Computed values

r²SCAN+rVV10 run on Bi6Mo2O15 [P1] finished: calculated bandgap energy = 2.67 eV
HSE06 run on BaSrInTaO6 [R3] finished: calculated bandgap energy = 6.04 eV
r2SCAN run on TaNb3C4 [Cmmm] finished: calculated bandgap energy = 0.00 eV
HSE06 run on U3Ni3Sb4 [I-43d] finished: calculated bandgap energy = 1.06 eV [experiment: band gap = 0.27 eV (Y3Au3Sb4 type, polycrystal, thermal gap from exp(Eg/2kT) above about 230 K, resistivity and Hall effect)]